Calculated properties

Within r2SCAN, NaV2O4 in Pnma is found to have a magnetization M of 0.4 μB/atom. Ti4NbIn3 in I4/mmm was studied in r2SCAN, where its magnetization M equals 0.0 μB/atom. Fe10O27Sr10 in Pmm2, #25 was studied in r2SCAN (remark: the magnetic order is undecided), where its magnetization M equals 0.0 μB/atom. Nb3Te4 in P63/m, #176 was studied in LDA, where its magnetization M equals 0.0 μB/atom.